First-principles data

r2SCAN meta-GGA predicts that a dilute P solute in ScHf3N4 (Pm-3m) has a solution energy of P on the N site of 0.14 eV, a ΔH_sol(P on N site) at saturation of 2.64 eV and a change in supercell volume on replacing one nitrogen atom with phosphorus of 12.2 Å^3. r2SCAN meta-GGA predicts that a dilute P solute in zeta-Mn2N (Pbcn) has a solution energy of P on the N site of -0.04 eV, a ΔH_sol(P on N site) at saturation of 1.55 eV and a change in supercell volume on replacing one nitrogen atom with phosphorus of 13.3 Å^3.